Computed values

At the r²SCAN+rVV10 level, Te-for-W substitution in a freestanding 2H-phase WTe₂ monolayer (remark: not checked against measurements) shows a formation energy when neutral (from solid Te and bcc W) of 3.43 eV.
At the PBEsol + Kubo-Greenwood level, a random distribution of aluminum vacancies in ScAl in Pm3̄m (6.1 defects per 100 lattice sites, i.e. 12% of the Al sublattice, static lattice, directionally averaged) (remark: not checked against measurements) shows a residual (zero-temperature) resistivity of 119 μΩ cm and a residual electrical resistivity normalized by defect concentration of 19 μΩ cm per % of sites.
At the HSE06 level, C on O's site in monoclinic HfO2 in P21/c (on the O site with 3 Hf neighbours at a mean 2.08 Å, net spin 0 μB at charge +2 and 1 μB at charge +1, in a metastable form at charge +2) (remark: one charge is never the lowest (negative U); the spin is unsure; a lower electronic state was found; such energies were too low in their lab check) shows an E_em for electron capture at q = +2 (vertical, if radiative) of 1.74 eV and a vertical optical transition energy for electron ionization at q = +1 of 4.21 eV.
According to rev-vdW-DF2, the reaction Al(CH3CH(CH2)CH3)3* → Al(CH3CH(CH2)CH3)2* + CH3CH(CH2)CH3* on Al-terminated θ-CuAl2(001) precovered with 2.7 CH3CH(CH2)CH3 per nm² (supercell area of 1.83 nm²) (remark: this method missed its lab check on clean surfaces' barriers; the layer rearranges into a higher form than its reference, and a lower one may exist; the search may have missed a lower arrangement of the layer; no saddle, as the path falls straight to the products) has a barrier along the proposed path, relative to the gas-phase reactant of -0.99 eV.
According to GGA-PBEsol, the Cu surface vacancy at the fcc Cu (210) surface (larger 180-site slab cell, bulk-terminated surface) (remark: the same calculation in r2SCAN missed its lab check on pure metals' adatoms; this ideal face wouldn't be stable in equilibrium) has a migration barrier along [001] of 0.64 eV and a barrier height for migration crosswise to [001] of 0.76 eV.
According to r²SCAN, an oxygen divacancy in beta-Ga₂O₃ in C2/m (3-fold Ga-coordinated O site (mean distance 1.91 Å) and 3-fold Ga-coordinated O site (mean distance 1.87 Å), total magnetic moment 1 μB for q = +3 and 0 μB for q = +2, metastable configuration for q = +3) (remark: one charge is never the lowest (negative U); the pair isn't bound at some charges; one charge would lose its carrier to a band; from an extrapolated curve; such values missed their lab check) has a lattice relaxation energy in charge state +3, starting from the relaxed structure of charge state +2 of 0.97 eV and a S_HR in charge state +3, from the geometry of charge state +2 of 40.
According to transition-state theory on HSE06-D3(BJ)//r²SCAN+rVV10, the reaction [C2H3O2]* + Ru(PhEt)(Et-chd) → [C2H3O2]Ru(PhEt)* + Et-chd (Ru(PhEt)(Et-chd) = (1-ethyl-1,4-cyclohexadiene)(ethylbenzene)ruthenium) at a full inhibitor layer of acetic acid (bound by AcOH + OH* → C2H3O2* + H2O; 0.7 per nm²) on methylated a-SiO₂ (SiOCH model) with 2.8 Si-CH₃ and 1.4 OH per nm² (1.45 nm² periodic slab, gas held at 10 Pa) (remark: not checked against measurements; crowded by its periodic images; no saddle was found; one patch of a glass that a learned potential made; the products lie above the transition state; the slab may have a lower form; with estimated vibrations) has a log10(net TOF / s⁻¹) at 150 °C, without competing reactions of -31.0, a log10(net TOF / s⁻¹) at 250 °C, without competing reactions of -25.0 and a log10(net TOF / s⁻¹) at 350 °C, without competing reactions of -21.0.
At the r²SCAN level, a Ga atom (bonded to 4 O; 3.95 Å from the defect) at an O vacancy holding two H (charge 0; as two H on metals; the missing O was bonded to 1 In and 2 Ga; nearest metals Ga at 1.9 Å, Ga at 2.0 Å, In at 2.2 Å, In at 3.5 Å and Ga at 3.7 Å) in In-Ga-O in the amorphous phase (In:Ga at. ratio 1:1) (remark: not checked against measurements; a learned potential made the glass; with the core hole its sign may differ) shows a Ga 1s BE shift (initial state only) vs. mean Ga BE of the defect-free film of 0.08 eV and a Ga 1s binding energy shift in the initial-state approximation, relative to the same atom without the defect of 0.04 eV.
At the r²SCAN+rVV10 level, an unsupported 6-cation-layer HfO₂ (1̄11) slab cleaved from the monoclinic P21/c phase (2 substitutional La (Hf site, second cation layer) and 1 V_O per 44 Å² supercell, clean slab) (remark: not checked against measurements) shows a site-averaged lanthanum effective coordination number of 7.3, a mean La–ligand bond length of 2.447 Å, an average Bader effective charge of La of 2.12 e, a shortest La–La distance of 3.33 Å, a minimum La–oxygen vacancy separation of 4.10 Å and an average change in the vectors between bonded atoms far from any dopant of 0.09 Å.
At the PBE0-D3(BJ)//ωB97X-D3(BJ) level, dissociative electron attachment to gas-phase CFCl yielding CF⁻ + Cl (remark: not checked against measurements) shows a reaction threshold energy from thermochemistry at 0 K of 2.88 eV.
According to harmonic transition-state theory on optB88-vdW//rev-vdW-DF2, CHCH₂CCCHCHC* + O* → CHCHCCCHCHC* + OH* on Ir(211) (remark: the same calculation in rev-vdW-DF2 missed its lab check on barriers) has a 200 °C forward rate constant per site at unit coverages, log10(k/s⁻¹) of 3.7, a 300 °C forward rate constant per site at unit coverages, log10(k/s⁻¹) of 5.3, a 400 °C forward rate constant per site at unit coverages, log10(k/s⁻¹) of 6.4 and a lg(k_rev/s⁻¹) at 300 °C, site-normalised, unit coverages of 3.7.
According to r²SCAN-D4//ωB97X-D3(BJ), gaseous Nb(NMe2)3 (name: tris(dimethylamido)niobium) (remark: not checked against measurements; a ground state's spin is unsure) has an adiabatic electron affinity (EA_a) of 0.23 eV and an anion vertical detachment energy of 1.10 eV.
According to ωB97M-V//ωB97X-D3(BJ), gaseous TiCl(NMe2) (name: chloro(dimethylamido)titanium) (remark: a ground state's spin is unsure) has an energy change of the anion on relaxation from the neutral geometry of -0.13 eV.
According to HSE06 ΔSCF on r²SCAN+rVV10 geometries, an N atom (in C6H18HfN3; bonded to 2 C and Hf; one of 3 alike) of the adsorbed product of the step O-H* + Hf(NMe2)4 → O-Hf(NMe2)3* + HNMe2 on AlN(10-10), with one OH on each top Al and one H on each top N (coverage 1.08 per nm²) (remark: not checked against measurements; the surface is metastable, as it has a lower form; the product may have lower forms) has a N 1s binding energy minus that of N bonded to 2 C and one Hf in Hf(NMe2)4 gas of -1.10 eV.
At the r²SCAN-D4//ωB97X-D3(BJ) level, gaseous HfMe4 (name: tetramethylhafnium) (remark: not checked against measurements) shows an ionisation energy (vertical) of 8.85 eV and an ionization energy (adiabatic) of 8.46 eV.
According to transition-state theory on r²SCAN+rVV10, the reaction H* + H* → H2(g) (recombinative desorption) at the two atoms of one dimer (Ge-H and Ge-H) on H-terminated Si₀.₇₅Ge₀.₂₅(001)-(2×1) at the in-plane lattice parameter of Si (−1.0% strain) (2.36 nm² supercell) (remark: this method missed its lab check on barriers; one random arrangement of the alloy) has a log k (base 10, s⁻¹), 400 °C of -2.8, a log k (base 10, s⁻¹), 600 °C of 1.0, a log k (base 10, s⁻¹), 800 °C of 3.4 and a log k (base 10, s⁻¹), 1000 °C of 5.0.
At the HSE06 level, an O vacancy holding one H in amorphous In-Ga-Zn oxide (In:Ga:Zn = 1:1:4) (mean over 3 sites with 1 In + 3 Zn around the site) (remark: a learned potential made the glass; not checked against measurements) shows a H incorporation energy per atom in the vacancy, referenced to H₂ gas, charge 0 when empty and +1 when filled, Fermi level at the CBM (negative is favorable) of -0.30 eV and a H incorporation energy per atom in the vacancy, referenced to H₂ gas, charge +2 when empty and +1 when filled, Fermi level at the CBM (negative is favorable) of -0.95 eV.
At the ωB97M-V//r²SCAN+rVV10 level, the reaction O-[C3H9Si]* + HfCl4 → O-HfCl3* + [C3H9Si]Cl at a full inhibitor layer of (dimethylamino)trimethylsilane (bound by SiMe3(NMe2) + H* → SiC3H9* + C2H7N; 3.4 per nm²), less one molecule per cell, on amorphous InGaZnO₄ with 6.9 OH/nm² (surface cell area 1.16 nm²) (remark: not checked against measurements; one patch of a glass that a learned potential made; the slab has a lower form) shows an apparent barrier (transition state vs. separated reactants) of 0.35 eV, an activation barrier from the adsorbed state of 0.91 eV and a ΔE, separated reactants → adsorbed products of -1.18 eV.
According to HSE06, a fluorine atom occupying a carbon lattice site in β-SiC (charge state +3) (remark: rough, as a distortion around the defect is nearly unstable) has an on-site force constant of F along the softest direction of 3.3 eV/Å², a F self-force constant in the principal direction of intermediate stiffness of 3.3 eV/Å² and a largest eigenvalue of the on-site force-constant matrix of F of 4.0 eV/Å².
At the r²SCAN-D4//ωB97X-D3(BJ) level, the gas-phase dissociative ionization e⁻ + AsF2Cl → AsFCl⁺ + F + 2 e⁻ (remark: not checked against measurements) shows a reaction threshold energy from thermochemistry at 0 K of 13.60 eV.
According to r²SCAN ΔSCF, an O atom (of a hydroxyl; neighbours Zn at 2.00 Å (which has 4 O), Ga at 2.01 Å (6 O), In at 2.31 Å (6 O); H at 0.975 Å; 0.98 Å from the defect) at interstitial H (charge -1; as a hydroxyl; nearest metals Ga at 2.4 Å, In at 2.4 Å, Zn at 2.5 Å, Zn at 2.7 Å and In at 3.1 Å) in amorphous InGaZnO_x (In/Ga/Zn molar ratio 2/2/1) (remark: a learned potential made the glass; metals trap two of the electrons, and in HSE06 such forms are almost never as stable as charge +1; includes a lasting rearrangement of the glass; without the cell's charged background, about 0.2 eV higher per unit of positive charge) has an O 1s core-level binding energy shift relative to the O average in the defect-free film of 1.22 eV.
According to detailed balance with unit sticking on rev-vdW-DF2, cyclo[C(CHCH3)CHCHCHCH] adsorbed on Mo(110) (remark: this method missed its lab check on binding energies) has a lg(k_des/s⁻¹) at T = 200 °C of -21.0, a lg(k_des/s⁻¹) at T = 300 °C of -14.1 and a lg(k_des/s⁻¹) at T = 400 °C of -9.2.
At the GGA-PBEsol level, a hafnium atom occupying a tantalum lattice site in theta-TaN in P6̄m2 (remark: not checked against measurements) shows a V_rel of 2.1 Å3, a dE_f/dε for biaxial strain in the (001) plane, tension positive of -84 meV/% and a dE_f/dε (uniaxial stress ∥ [100], tensile ε > 0) of -29 meV/%.
At the rev-vdW-DF2 level, Zn(C₂H₅)(hfac) adsorbed on the Ru(0001) surface (hfac: hexafluoroacetylacetonate) shows a maximum O–C bond distance in the adsorbate of 1.40 Å and a maximum C–F bond distance in the adsorbate of 1.38 Å.